Fe₃PbGe₂ (space group P6/mmm, #191) was studied in PET-OMat-S (machine-learned potential), where its average volume per atom equals 15.9 Å^3/atom.
CoPt₅ (space group P4/mmm, #123) was studied in GGA-PBEsol, where its average volume per atom equals 14.4 Å^3/atom.
AuBiSbF₁₂ (space group P1, #1) was studied in rev-vdW-DF2, where its average volume per atom equals 15.1 Å^3/atom.
Within r²SCAN, Pd₂Ag₇ (space group P-31m, #162) is found to have an average volume per atom of 16.6 Å^3/atom.
Within r²SCAN+rVV10, BaPbTiSnO₆ (space group Pmmm, #47) is found to have an average volume per atom of 13.1 Å^3/atom.
Within rev-vdW-DF2, AsP₃Se₆ (space group Cm, #8) is found to have an average volume per atom of 22.6 Å^3/atom.
Within GGA-PBEsol, V₆CoRh (space group Pm-3, #200) is found to have an average volume per atom of 12.6 Å^3/atom.
Cu₁₀Hg₄AlGa (space group Cmmm, #65) was studied in GGA-PBEsol, where its average volume per atom equals 14.0 Å^3/atom.